First-principles data

According to optB86b-vdW, Ge2PbSn (space group P-4m2) (remark: doubtful) has an electronic DOS in a window of about ±0.2 eV centered on the Fermi energy of 0.132 states/eV per atom.